ReW2TaB2 [Fmm2, orthorhombic] by DFT (r2SCAN) → formation energy -0.4 eV per atom
Al12LaO19 [P63/mmc, hexagonal] by DFT (r2SCAN) → theoretical density 4.27 g/cm^3, energy above the lowest-energy combination of other phases 69 meV per atom, atomization energy per atom 6.41 eV per atom, D(EF) 0.11 per eV per atom
magnesium antimonide (0001) deposited on potassium bismuthide (10-10), coincidence cell 2 by r²SCAN+rVV10 with HSE06 band edges → valence band lineup (Mg3Sb2 measured from K3Bi) -0.656 eV, conduction band lineup (Mg3Sb2 measured from K3Bi) -0.308 eV
Fm-3m Cu(110) on P-1 In4Sn3O12(001) by r²SCAN+rVV10 (remark: this method failed a lab check: work of separation) → W_sep 1.74 J/m²
LaSBr [Pnma, orthorhombic] by r²SCAN+rVV10 → modulus of rigidity 25 GPa, E-modulus 65 GPa
Fm-3m LiBr(110) on F-43m ErNiSb(110) by r²SCAN+rVV10 with HSE06 band edges (remark: 4f levels left out) → valence band lineup (LiBr measured from ErNiSb) -3.99 eV, conduction band lineup (LiBr measured from ErNiSb) 1.75 eV
Cd2Sr2SbAsF2 [Pmma, orthorhombic] by an estimate of the branch point (r²SCAN+rVV10) → charge neutrality level above the VBM -0.30 eV
SnTiBa2O6 [Fm-3m, cubic] by r²SCAN, for its lowest face → surface energy 1.19 J/m², surface IP 6.03 eV
Fd-3m HfMo2(110) on Pnma YAlO3(001) by r²SCAN+rVV10 with HSE06 band edges (remark: this method failed a lab check: a barrier's change between two metals on one substrate) → n-type Schottky barrier height 3.15 eV, p-type Schottky barrier height 4.20 eV
I4/mmm Ca4As2O(001) on F-43m CuI(110) by r²SCAN+rVV10 with HSE06 band edges → valence band lineup (Ca4As2O measured from CuI) 0.339 eV, conduction band lineup (Ca4As2O measured from CuI) -0.358 eV
ruthenium (0001) bonded to magnesium gallate (001) by r²SCAN+rVV10 with HSE06 band edges → n-type Schottky barrier height 1.45 eV
Fm-3m NaBr(100) on P4/nmm LaCuOSe(102) by r²SCAN+rVV10 → W_sep 0.614 J/m², minimum interfacial distance 2.33 Å, interface dipole potential step ΔV -0.393 eV
zinc telluride/In0.5Ga0.5As on InAs0.3125P0.6875(110) by HSE06 + spin-orbit coupling → valence band lineup (ZnTe measured from In0.5Ga0.5As) 0.00202 eV, calculated Eg(ZnTe) 2.01 eV, calculated Eg(In0.5Ga0.5As) 0.482 eV
gold (100) contact to lanthanum oxyselenide (01-11), coincidence cell 2 by r²SCAN+rVV10 with HSE06 band edges (remark: this method failed a lab check: a barrier's change between two metals on one substrate) → n-type Schottky barrier height 1.84 eV, p-type Schottky barrier height 1.43 eV
In2Se3-oct on BiOI by r²SCAN+rVV10 with HSE06 band edges (remark: this method failed a lab check: barrier for holes) → valence band lineup (BiOI measured from In2Se3-oct) 0.0693 eV
P42/mnm MgF2(100) on Pm-3m BaSnO3(100) by r²SCAN+rVV10 → W_sep 0.616 J/m², minimum interfacial distance 2.06 Å, interface dipole potential step ΔV 1.36 eV
RbAgO (110)/hexagonal cadmium selenide (10-10) stack by r²SCAN+rVV10 → W_sep 0.403 J/m², minimum interfacial distance 2.23 Å, interface dipole potential step ΔV -1.80 eV
sodium fluoride (100)/rhombohedral gallium oxide (01-12) stack by r²SCAN+rVV10 → W_sep 0.648 J/m², minimum interfacial distance 1.99 Å, interface dipole potential step ΔV -2.03 eV
C2/c SrAl4O7(100) on C2/c CaAl4O7(100) by r²SCAN+rVV10 → W_sep 2.86 J/m², minimum interfacial distance 1.74 Å, interface dipole potential step ΔV -0.700 eV
copper (111)/MgAg (110) stack by r²SCAN+rVV10 → W_sep 2.53 J/m², minimum interfacial distance 2.47 Å, contact potential difference Φ(Cu) − Φ(MgAg) 0.726 eV
lanthanum bismuthide (100) contact to calcium oxide (100), coincidence cell 2 by r²SCAN+rVV10 with HSE06 band edges (remark: this method failed a lab check: a barrier's change between two metals on one substrate) → n-type Schottky barrier height 2.21 eV, p-type Schottky barrier height 3.10 eV
titanium disulfide/single-layer tin disulfide contact by r²SCAN+rVV10 → unrelaxed work of separation W_sep 0.232 J/m², interlayer distance 3.30 Å, WF of the contact 5.91 eV, sheet-induced vacuum level shift -0.129 eV
titanium dioxide (112) (I41/amd) deposited on molybdenum trioxide (100) by r²SCAN+rVV10 with HSE06 band edges → valence band lineup (TiO2 measured from MoO3) 1.92 eV, conduction band lineup (TiO2 measured from MoO3) 2.31 eV
sodium pentasulfide (011)/silicon (100) stack by r²SCAN+rVV10 → W_sep 1.43 J/m², minimum interfacial distance 2.06 Å, interface dipole potential step ΔV -0.312 eV